Calculated properties

With r²SCAN, we obtain for the titanium tin oxide Ti3SnO in Cmcm a volume of 14.9 Å³ per atom. Calculations on Au2Ag2GaSn7 in P1 (far pair) with r²SCAN yield a DOS within ~0.4 eV of EF of 0.396 states/eV per atom and an E(pair) − E(isolated defects) of -0.062 eV. Calculations on ordered GaP0.2As0.6Sb0.2 (010) in Cm (8.1 Å film) with HISS+SOC yield a calculated minimum direct band gap of 2.003 eV. With GGA-PBEsol, we obtain for the Rh(Co) defect (site 5 of 5) in Co5Ni3Ag2 intermetallic in P3m1 (6.67% Rh) a DOS within ~0.4 eV of EF of 1.053 states/eV per atom, an electron spin polarization in an energy window around EF of -59.42 %, a net μ_spin per cell of 29.57 μ_B and a largest atomic spin magnetic moment of 1.742 μ_B. Calculations on the (100) face of Au3In4Sn2 intermetallic in I-4m2 (9.3 Å film) with HSEsol yield a calculated band gap of 0.00 eV. Calculations on the (0001) face of scandium aluminum silicide ScAl2Si2 in P-3m1 (6.2 Å film) with HSE yield a DOS within ~0.2 eV of EF of 0.433 states/eV per atom. Calculations on the V(Sn)^{0} defect in Sc3Ir2NiSn3 intermetallic in P31m (27-atom cell, from the pure elements) with r²SCAN yield an E_form of 2.69 eV. With GGA-PBEsol, we obtain for the (11-20) surface of LaInAl in P-6m2 (9.5 Å film) a surface formation energy of 1.12 J m-2. With r²SCAN, we obtain for Y3Au7Ga4 in P-1 a DOS within ~0.4 eV of EF of 0.455 states/eV per atom. Calculations on Ti3MoC4 in C2/m with GGA-PBEsol yield a θD^el of 909.0 K. With GGA-PBEsol, we obtain for Hf2Ni4ZnGa intermetallic in P-3m1 (remark: without LO-TO splitting) a maximum zone-center phonon frequency (no LO-TO splitting) of 263 cm⁻¹. With r2SCAN+rVV10, we obtain for the barium calcium cadmium arsenide BaCaCdAs2 in Cmc2_1 a volume of 28.0 Å³ per atom. With PET-MAD-S 1.6 (machine-learned potential), we obtain for ordered Hg0.2Zn0.8S0.2Te0.5Se0.3 in C2 a formation enthalpy of -0.62 eV atom⁻¹. Calculations on the (100) surface of CrIr2Rh in Ama2 (8.5 Å film) with GGA-PBEsol (remark: doubtful) yield a DOS within ~0.2 eV of EF of 1.059 states/eV per atom, an electron spin polarization in an energy window around EF of 4.38 % and a largest atomic spin magnetic moment of 1.977 μ_B. Calculations on the (11-20) surface of InGa4Bi in P6/mmm (7.1 Å film) with GGA-PBEsol yield a work function φ of 4.08 eV. Calculations on the (010) face of scandium titanium nitride ScTi2N2 in Immm (8.2 Å film) with r²SCAN yield a DOS within ~0.2 eV of EF of 0.610 states/eV per atom.